Computed values

compound, symmetry, functional, calculated bandgap energy [eV]
Mo2IrRh, #123, LDA, 0.0
CsLi2Cl3, #71, r2SCAN0+SOC, 7.9